First-principles data

Compound; Space group; Theory; Result
RuSe₃O₉; #9; DFT-r2SCAN; "Ru 4d orbital occupancy per atom 5.9; band center ε_4d − E_VBM of occupied Ru states -3.40 eV; Se 4p orbital occupancy per atom 1.8; band center ε_4p − E_VBM of occupied Se states -6.00 eV; O 2p orbital occupancy per atom 4.7; band center ε_2p − E_VBM of occupied O states -3.75 eV"
EuGa2(SeO3)4; P2/m; DFT-HSE06; computed Eg (direct) 2.29 eV